Simulation summary

* In2Si2O7 (P2_1/c): DFT-r2SCAN crystallographic density Dx 5.06 g cm⁻³, signed distance to the hull of all other phases (positive above) -21 meV per atom, E_coh per atom 5.60 eV per atom [lab value: In2Si2O7 (C2/m): density 5112 kg/m³]
* scheelite RbReO4(1 1 4) slab: DFT-r2SCAN surface energy 0.21 J/m2
* Ti2Cu3 (P4/nmm): r2SCAN+rVV10 calculated Eg 0.00 eV
* ThAl4C4(1 3 0) slab (I4/m): DFT-r2SCAN surface energy 1.53 J/m2
* SrAu8Bi3(11-20) slab (R3m): r2SCAN+rVV10 surface energy 0.93 J/m2
* Rb2BaNb2O7 (C2/m): DFT-r2SCAN V/N 15.5 Å3/atom
* Ca2TaMoO6(1 2 -1) slab (P2_1/m): r2SCAN+U surface energy 1.45 J/m2
* ordered Mg0.75Zn0.25Te (P-43m), temperature: 300, grain: 20: Boltzmann equation in PET-MAD, on a structure that the potential relaxed and DFT didn't average lattice thermal conductivity at 300 K for a grain size of 20 nm (BTE, machine-learning potential) 2.34 W m⁻¹ K⁻¹